First-principles data

| Crystal | System | Functional | Remark | Result |
|---|---|---|---|---|
| the aqueous oxidation of the Ge-Ge bond of GeH2(GeH3)-GeH3 (a cluster model of germanium) by Br2 | 3 further explicit waters, etchant at 1 mol/L, one-step oxidation | PBE0-D3(BJ)/SMD//B3LYP-D4 | this method missed its lab check | Gibbs energy of the reactant complex relative to the separated reactants (25 °C) 26.6 kJ/mol; Gibbs energy of the transition state relative to the separated reactants (2 Ge-Br bonds form, Ge-Ge breaks and Br-Br breaks, 25 °C) 69.9 kJ/mol; Gibbs energy of the product complex relative to the separated reactants (25 °C) -186.2 kJ/mol |
| wet-etch step in which OH⁻(aq) breaks the Si-Si bond of Si(OH)3-Si(SiH3)2GeH3 (cluster model of SiGe) | with 3 extra explicit water molecules and 1 M etchant, via an associative route | r²SCAN-D4/SMD//B3LYP-D4 | this method missed its lab check | Gibbs energy of the reactant complex relative to the separated reactants (25 °C) -28.9 kJ/mol; Gibbs energy of the first transition state relative to the separated reactants (Si-O forms and H transfer, 25 °C) 30.3 kJ/mol; Gibbs energy of the first intermediate relative to the separated reactants (adduct, 25 °C) 7.1 kJ/mol; Gibbs energy of the second intermediate relative to the separated reactants (with the bond broken and a new group on the center, 25 °C) -60.5 kJ/mol; Gibbs energy of the third transition state relative to the separated reactants (H transfer, 25 °C) -49.2 kJ/mol; Gibbs energy of the product complex relative to the separated reactants (25 °C) -102.1 kJ/mol |
| reaction Si(OH)3-Si(SiH3)3 + H2O (Si-Si cleavage, aqueous, Si cluster model) | model with 3 extra explicit waters, reacting associatively in pure water | ωB97M-V/C-PCM//B3LYP-D4 | this method missed its lab check | Gibbs energy of the reactant complex relative to the separated reactants (25 °C) 16.6 kJ/mol; Gibbs energy of the first intermediate relative to the separated reactants (adduct, 25 °C) 59.6 kJ/mol; Gibbs energy of the second transition state relative to the separated reactants (Si-Si breaks and H transfer, 25 °C) 72.1 kJ/mol; Gibbs energy of the second intermediate relative to the separated reactants (with the bond broken and a new group on the center, 25 °C) 55.6 kJ/mol; Gibbs energy of the third transition state relative to the separated reactants (2 H transfers, 25 °C) 57.0 kJ/mol; Gibbs energy of the product complex relative to the separated reactants (25 °C) -80.0 kJ/mol |
| aqueous oxidation of the Si-Sb bond of SiH2(OH)-SbH2 (a cluster model of antimony-doped silicon) by H2SO5 | 1 mol dm⁻³ preassociated etchant, 3 further water molecules treated explicitly, oxidation in one elementary step | ωB97M-V/C-PCM//B3LYP-D4 | this method missed its lab check | Gibbs energy of the reactant complex relative to the separated reactants (25 °C) 26.9 kJ/mol; Gibbs energy of the transition state relative to the separated reactants (Si-O forms, Sb-O forms, Si-Sb breaks, O-O breaks and 2 H transfers, 25 °C) 63.4 kJ/mol; Gibbs energy of the product complex relative to the separated reactants (25 °C) -437.7 kJ/mol |
| the aqueous cleavage of the In-O bond of [In(OH)3-OSi(OH)3]⁻ (a cluster model of a silicate of In) by HF2⁻ | 3 further explicit waters, etchant at 1 mol/L, a path on which the metal first binds the new group | ωB97M-V/C-PCM//B3LYP-D4 | this method missed its lab check; continuum solvation is poor at so high a charge; includes the metal's uptake of water; the metal may hold too few waters; forms with a further bridge, which can be much lower, were left out | Gibbs energy of the reactant complex relative to the separated reactants (25 °C) -20.4 kJ/mol; Gibbs energy of the first transition state relative to the separated reactants (In-F forms, 25 °C) 3.6 kJ/mol; Gibbs energy of the first intermediate relative to the separated reactants (with the bond whole and a new group other than water on the metal, 25 °C) -33.7 kJ/mol; Gibbs energy of the third transition state relative to the separated reactants (In-O breaks and 2 H transfers, 25 °C) -12.9 kJ/mol |
| aqueous oxidation of the Si-Si bond of SiF-Si at a corner of a ten-atom cage cut from silicon and capped with H, as on a (111) face (a cluster model of silicon) by H2SO5 | 1 mol dm⁻³ preassociated etchant, 3 further water molecules treated explicitly, oxidation in one elementary step | ωB97M-V/SMD//B3LYP-D4 | this method missed its lab check | Gibbs energy of the reactant complex relative to the separated reactants (25 °C) 26.5 kJ/mol; Gibbs energy of the transition state relative to the separated reactants (2 Si-O bonds form, Si-Si breaks, O-O breaks and 2 H transfers, 25 °C) 113.0 kJ/mol; Gibbs energy of the product complex relative to the separated reactants (25 °C) -475.9 kJ/mol |
| aqueous oxidation of an edge SiF2-Si linkage in an H-terminated 10-atom Si cluster that represents the (100) surface, by peracetic acid in the presence of HF | nonconcerted oxidation, 3 additional explicit H₂O, 1 M preformed etchant complex | PBE0-D3(BJ)/SMD//B3LYP-D4 | this method missed its lab check | Gibbs energy of the reactant complex relative to the separated reactants (25 °C) 30.1 kJ/mol; Gibbs energy of the first transition state relative to the separated reactants (Si-O forms and H transfer, 25 °C) 44.6 kJ/mol; Gibbs energy of the intermediate relative to the separated reactants (adduct, 25 °C) 40.9 kJ/mol; Gibbs energy of the second transition state relative to the separated reactants (Si-O forms, Si-Si breaks, O-O breaks and 2 H transfers, 25 °C) 49.1 kJ/mol; Gibbs energy of the product complex relative to the separated reactants (25 °C) -482.0 kJ/mol |
| hydrolysis of the Si–O bond of Si(CH3)(OH)2-OSiH3 (a low-k organosilicate cluster model) in aqueous solution | model with 6 extra explicit waters, reacting associatively in pure water | LC-ωPBE-D3(BJ)/SMD//B3LYP-D4 | this method missed its lab check | Gibbs energy of the reactant complex relative to the separated reactants (25 °C) 8.4 kJ/mol; Gibbs energy of the intermediate relative to the separated reactants (adduct, 25 °C) 91.4 kJ/mol; Gibbs energy of the second transition state relative to the separated reactants (Si-O breaks, 25 °C) 101.8 kJ/mol; Gibbs energy of the product complex relative to the separated reactants (25 °C) 27.9 kJ/mol |